DFT results

| crystal | space group | system | functional | remark | result |
|---|---|---|---|---|---|
| aminated monoclinic HfO2(001), with 3.8 bridging NH2 and 3.8 bridging OH per nm² | - | reaction N-H* + HfCl4 → N-HfCl3* + HCl (first ligand exchange), cell cross-section 1.06 nm² parallel to the surface | HSE06-D3(BJ)//r2SCAN+rVV10 | r2SCAN+rVV10 missed its lab check on barriers; other bonds change too; the path ends above the lowest product, and the step's own rise may be far lower | max(Ej − Ei) over all states i and later states j of the reaction path, including the desorbed state 2.18 eV |
| hydroxylated (101) face of α-cristobalite SiO2 with 4.9 OH nm⁻² present as single silanols | - | band of the Si-O stretch of O bonded to Hf and Si (mixed with the Hf-O stretch of O bonded to Hf and Si; one mode per cell) at the reacting site after the step O-H* + HfI4 → O-HfI3* + HI, cell covering 1.6 square nanometres | PBEsol | the product may have lower forms | mean bond distance of the stretching bonds 1.632 Å |
| cubic Pt | No. 225 | freestanding (111) thin film (t = 1.13 nm), 5 atomic layers thick, top surface covered by an ordered fluorine overlayer at 7.5 atoms nm⁻², T = 300 K, current ∥ [1-21] | RPBE on rescaled PBEsol geometries | not checked against measurements | width-normalized ballistic conductance 22.1 G₀/nm; ballistic conductance per unit area 1.48 ×10¹⁵ S/m²; ballistic conductance per area normalized to the bulk value 0.726; conductivity relative to bulk at the same constant relaxation time 0.493; ballistic conductance normalized to the clean-film value in the same crystallographic direction 0.836 |
| a-GaZnO (Ga:Zn = 2:1) | - | O atom (bonded to 2 Ga and 1 Zn; 3.11 Å from the defect) at an O vacancy (charge +2; the missing O was bonded to 3 Ga; nearest metals Ga at 2.7 Å, Ga at 2.7 Å, Ga at 3.3 Å, Zn at 3.3 Å and Ga at 3.3 Å) | r2SCAN | not checked against measurements; a learned potential made the glass; without the cell's charged background, about 0.2 eV higher per unit of positive charge; with the core hole its sign may differ | O 1s XPS binding energy shift (initial-state approximation) referenced to the mean of all O sites in the defect-free film -0.36 eV; initial-state ΔBE(O 1s) vs. the same atom without the defect -0.08 eV |
| elementary step BH3* → BH2* + H* on the Ru(0001) surface precovered by 3.1 Me-amd nm⁻² | - | 1.59 nm² cell, Me-amd: N,N'-dimethylacetamidinate | RPBE//rev-vdW-DF2 | any barrier to entering the layer is left out | apparent activation energy relative to the gas-phase reactant -1.55 eV |
| post-reaction complex of the ligand exchange Ti(C2H5)Cl3 + Zn(C2H5)2 → Ti(C2H5)2Cl2 + Zn(C2H5)Cl in the gas phase | - | in the singlet electronic state | PW6B95-D3(BJ)//ωB97X-D3(BJ) | not checked against measurements | enthalpy relative to the separated reactants at 298 K -48.6 kJ/mol |
| O monovacancy close to the am-SiO2/beta-Ga2O3(-201) heterointerface | - | site 1.7 Å inside β-Ga2O3, measured from interface 2, coordinated by 3 Ga | HSE06 | one site in one model; shallow levels aren't counted; a nearby site is lower; a lower state of another sort isn't counted | stable charge with the Fermi level at the VBM of β-Ga2O3 2 e; stable defect charge with Fermi energy at the conduction band bottom of β-Ga2O3 0.00 e |
| Rh(acac)(CO)2(ads) → Rh(CH3C(O)CHC(CH2)O)(CO)2(ads) + H(ads) on Rh(211) at a preadsorbed CH3 coverage of 5.6 nm⁻² | - | 1.78 nm² cell, acac: acetylacetonate | RPBE//rev-vdW-DF2 | - | apparent activation energy relative to the gas-phase reactant 1.81 eV |
| interstitial Y atom in porous organosilicate glass (SiCOH) with two methyls per three Si atoms | - | for q = 0, averaged over cells with only the lowest-energy site of each counted | r2SCAN | this method missed its lab check; the glass is a bond-switching model | separation of the yttrium atom from its closest neighbor 2.07 Å |
| wurtzite AlN | - | C_N-Mg_Al complex, charge 0, spin 1, about Cs symmetry, nucleus: Al with 3 N at 1.86 to 1.90 Å and 1 C at 1.95 Å, 1.95 Å from the atom with the most spin | PBEsol on HSE06 geometries | the ground state is unsure; the isotropic part lacks core polarization | ²⁷Al isotropic hyperfine coupling constant -20.2 MHz; ²⁷Al anisotropic hyperfine constant b (A∥ = a + 2b) 0.87 MHz |
| face-centered cubic Au | - | Mg_Au-V_Au complex, minimum-energy geometry along the jump path | RPBE | a rival form or path lies close; the same calculation in PBEsol missed its lab check | relaxation volume -8.2 Å^3 |
| hydroxyl-covered anatase TiO2(001) with a terminal OH density of 4.7 × 10¹⁴ cm⁻² | - | C atom (in C4H10AlO; bonded to H, O and 2 C) of the adsorbed product of the step O-H* + AlMe2(OiPr) → O-AlMe(OiPr)* + CH4, adsorbed at an areal density of 0.78/nm² | PBEsol ΔSCF on r2SCAN+rVV10 geometries | not checked against measurements; the real surface's full reconstruction is left out; the product may have lower forms | C 1s core-level shift (CLS) referenced to the C atom with H, O and 2 C neighbors in gas-phase Al(CH3)2(OiPr) -0.27 eV |
| the reaction SiFI3* → SiFI2* + I* on Si-terminated ZrSi2(021) (axes c < a < b) | - | - | r2SCAN+rVV10//rev-vdW-DF2 | not checked against measurements | energy of reaction with all species adsorbed separately -1.98 eV |
| H-terminated Si(100)-(2×1) (one H per dimer atom) | - | band of the symmetric B-Cl stretch of Cl bonded to B (mixed with the Si-B stretch of B bonded to two Cl and Si; motion of the slab's own bonds; the lower in wavenumber of 2 such; one mode per cell) at the reacting site after the step Si-H* + BCl3 → Si-BCl2* + HCl, cell covering 1.2 square nanometres | PBEsol | the product may have lower forms | mean bond distance of the stretching bonds 1.748 Å |
| monoclinic ZrO2 | No. 14 | Ru_Zr, charge 0, spin 1, about C1 symmetry, nucleus: O with 1 Ru at 1.89 Å and 2 Zr at 2.11 to 2.21 Å, 1.89 Å from the atom with the most spin | HSE06 | - | isotropic hyperfine interaction with the oxygen-17 nucleus -6.26 MHz; A_dip(¹⁷O) (A∥ = A_iso + 2A_dip) 7.54 MHz; ¹⁷O quadrupolar coupling constant CQ -4.00 MHz; quadrupolar asymmetry parameter ηQ 0.28; N↑ − N↓ in the atom's Voronoi cell 0.167 electrons; PAW-sphere s spin population of the atom 0.002 electrons |
| a-La2Si2O7 | - | reaction Si-O + HBr → Si-Br + H-O of one molecule with one Si-O bond, pre-reaction complex at one 1.66 Å bond chosen for a low-energy transition state, attacked Si bonded to 4 O, leaving O bonded to 2 Si, Si–O–Si angle 123° | r2SCAN+rVV10 | a learned potential made the glass; other bonds change too; the molecule is no longer intact at the start | d(Si–O) between the attacked and leaving atoms 1.74 Å; separation between the Si under attack and the incoming molecule's Br 3.31 Å; distance between the attacking molecule's bromine and the transferring hydrogen 1.81 Å; internuclear distance r from the migrating H to the leaving-group O 1.05 Å |
| a-GeSe2 | - | reaction Se-Se + CH3OH → Se-OCH3 + H-Se of one molecule with one Se-Se bond, lowest of all such bonds tested | r2SCAN on r2SCAN+rVV10 geometries | barely checked against measurements; a learned potential made the glass; probably about 0.2 eV too low, to judge by coupled cluster on molecules; a higher saddle may lie on the way | TS energy (relative to the isolated molecule and bare glass) 1.68 eV |
| a-InZnO (In:Zn = 1:3) | - | Zn atom (bonded to 3 O; to 4 O without the defect; 1.77 Å from the defect) at an O vacancy (charge 0; the missing O was bonded to 4 Zn; nearest metals Zn at 1.6 Å, Zn at 1.8 Å, Zn at 1.9 Å, Zn at 2.1 Å and Zn at 3.5 Å) | LAK on r2SCAN geometries | such values missed their lab check; a learned potential made the glass | zinc-67 quadrupolar coupling C_Q 12.7 MHz |
| zinc-blende CdTe | F-43m | F on Te's site next to a vacancy of Cd, charge -1, atom: Te with 3 Cd at 2.77 to 2.79 Å, 2.5 Å from the defect | HSE06 ΔSCF on r2SCAN geometries | such values missed their lab check, which had only other elements | change in tellurium 3d binding energy from its perfect-crystal value -0.77 eV |
| a-InZnO (In:Zn = 1:2) | - | O atom (bonded to 2 In and 2 Zn; 2.77 Å from the defect) at interstitial H (charge +1; as a hydroxyl; nearest metals Zn at 2.4 Å, Zn at 2.5 Å, Zn at 2.5 Å, In at 2.6 Å and Zn at 2.6 Å) | r2SCAN | such values missed their lab check; a learned potential made the glass | ¹⁷O C_Q 2.49 MHz; ηQ 0.66 |
| zinc-blende InP | F-43m | O on P's site next to Si on In's site, charge +1, spin 1/2, about Cs symmetry, nucleus: In with 4 P at 2.55 to 2.57 Å, 4.16 Å from the atom with the most spin, mean of 2 alike | r2SCAN on HSE06 geometries | this charge is never the stable one; the isotropic part lacks core polarization; in a test radical the isotropic part was over 25% off the all-electron value | indium-115 isotropic HFC constant 92.3 MHz; anisotropic ¹¹⁵In hyperfine interaction constant b (A∥ = a + 2b) 5.71 MHz |
| InGaZnO4 | - | recoiling O atom, layered, Ga/Zn-ordered structure, axes b < a < c, bonded to 2 Ga and 2 Zn, 182-atom cell at 0 K, kicked along [0.08 1 0.03], 40° from pointing at a bonded neighbour, on a line that passes 0.6 Å from the O atom 3.2 Å ahead, one trajectory after a recoil of 17.2 eV | r2SCAN molecular dynamics | - | number of Ga lattice sites left unoccupied 0.00; number of In lattice sites left unoccupied 0.00; number of O lattice sites left unoccupied 1; number of Zn lattice sites left unoccupied 0.00; residual misplaced atom count (interstitial, shifted or anti-site) 2; number of atoms that replaced another atom of the same element 0.00 |
| missing As atom near the interface of Al2O3 on In0.5Ga0.5As(001) terminated by cations | - | site 4.9 Å inside In0.5Ga0.5As from interface 1, where the upper (001) face of In0.5Ga0.5As, terminated by cations, meets Al2O3, with 2 Ga and 2 In nearest neighbours | HSE06 | one site in one model; one charge is only metastable; includes a wider rearrangement of the stack; this method missed its lab check; includes rebonding | ε_vert(-2→-1) − E_VBM(In0.5Ga0.5As) 0.71 eV; E_rel (q: -2 → -1, after the vertical transition) 0.46 eV; offset ΔQ of the potential energy minima in the configuration coordinate diagram, -1/-2 9.5 amu^½ Å |
| h-BN | P63/mmc | Al on B's site next to N on B's site, at the measured lattice, charge +1, spin 1/2, about C1 symmetry, nucleus: N with 3 N at 1.34 to 1.40 Å, part of the defect and with the most spin | HSE06 | - | ¹⁴N A-tensor eigenvalue of smallest magnitude 12.1 MHz; intermediate-magnitude principal value of the ¹⁴N hyperfine tensor 12.3 MHz; largest-magnitude principal value of the ¹⁴N hyperfine tensor 107 MHz; core-polarization correction to the ¹⁴N Fermi-contact hyperfine coupling -32.6 MHz |
| hydroxylated α-Al2O3(0001) slab carrying 15.3 bridging OH groups per square nanometer of surface | - | Co atom (in C2CoO2; bonded to 2 C, and to 2 O of the surface) of the adsorbed product of the step O-H* + CoCp(CO)2 → O-Co(CO)2* + CpH, adsorbed at an areal density of 0.73/nm² | HSE06 ΔSCF on r2SCAN+rVV10 geometries | its lab check passed, but had no case like this; its calibration, in a metal, may not carry over; the product may have lower forms; less sure, as electrons probably drifted into a level that the hole pulls down; less sure for a transition metal in a compound | Co 2p3/2 binding energy (referenced to the vacuum level of the adsorbate-free surface, calibrated to one measured line) 785.08 eV |
| cubic SiC | No. 216 | F_i at the Si-terminated core of the Lomer dislocation, Burgers vector 1/2⟨110⟩, line along ⟨110⟩, glide plane (001), core structure: 5/7 ring, one defect per 12.3 Å of line | r2SCAN | this method missed its lab check in Si; the crystal between the cell's cores is strongly sheared | Eb to the dislocation (Eb > 0 attractive), EF − E_VBM = 0.34 eV 4.95 eV; Eb to the dislocation (Eb > 0 attractive), EF − E_VBM = 1.66 eV 3.32 eV |
| the gas-phase dissociative electron attachment e⁻ + WCl5(NMe3) → WCl4(NMe3) + Cl⁻ | - | - | PBE0-D3(BJ)//ωB97X-D3(BJ) | not checked against measurements | thermochemical threshold at 0 K -0.99 eV |
| CH3OH* → CH2OH* + H* on Ir(211) already carrying 12.8 × 10¹⁴ F adatoms/cm² | - | 1.09 nm² of surface per periodic cell | r2SCAN+rVV10//rev-vdW-DF2 | the same calculation in rev-vdW-DF2 missed its lab check on clean surfaces' barriers; any barrier to entering the layer is left out | apparent activation energy relative to the gas-phase reactant -0.95 eV |
| β-Si3N4(0001) (NH2: 6.0 nm⁻², NH: 6.0 nm⁻²) | - | band of the skeletal bend at Si bonded to C, N and two O (mixed with the skeletal bend at C bonded to two C and Si; skeletal bend at CH bonded to two C; the 2nd highest in wavenumber of 3 such; one mode per cell) at the reacting site after the step N-H* + SiPh(OMe)3 → N-SiPh(OMe)2* + MeOH, cell covering 1.5 square nanometres | r2SCAN+rVV10 | not checked against measurements; the product may have lower forms; less sure, as it couples to atoms that were held | IR intensity per cell with the field normal to the surface 37 km/mol |
| one Au atom on a substrate-free 1T-ZrS2 single layer with an isolated S vacancy in the upper atomic plane of S | - | - | r2SCAN+rVV10 | this method missed its lab check | energy relative to an adatom on the pristine sheet at the transition state for passing through 0.09 eV |
| 2H-MoS2 | P63/mmc | Se on S's site next to Se on S's site, 2H polytype, at the measured lattice, charge 0, atom: Mo with 4 S at 2.40 Å and 2 Se at 2.51 Å, 2.5 Å from the defect | r2SCAN ΔSCF | such values missed their lab check, which had only other elements | change in molybdenum 3d binding energy from its perfect-crystal value -0.15 eV; Mo 3d initial-state CLS vs. defect-free bulk -0.13 eV; screening contribution to the Mo 3d binding-energy shift with respect to the pristine crystal -0.02 eV |
| wurtzite ZnO | No. 186 | Re_Zn, charge +2, spin 3/2, about Cs symmetry, nucleus: Re with 5 O at 1.92 to 2.09 Å, part of the defect and with the most spin | r2SCAN on HSE06 geometries | transition-metal guests' couplings missed their lab check; the orbital term is left out, and may be large | anisotropic ¹⁸⁷Re hyperfine constant b (A∥ = a + 2b) -19.6 MHz |